DFT results

At the r²SCAN+rVV10 level, rhombohedral SmCuPCl (R3̄m, No. 166) (remark: 4f levels left out) shows a hull distance of 23 meV/atom and a mass density of 5.49 g/cc. According to r²SCAN+rVV10, Y4SnBi2 (I-42d) has a main component Vzz of the EFG tensor at Y of 1.36 ×10²¹ V/m², an Y quadrupolar asymmetry parameter ηQ of 0.28, a main component Vzz of the EFG tensor at Sn of 6.81 ×10²¹ V/m², a Sn quadrupolar asymmetry parameter ηQ of 0.00, a main component Vzz of the EFG tensor at Bi of 17.2 ×10²¹ V/m² and a Bi quadrupolar asymmetry parameter ηQ of 0.45.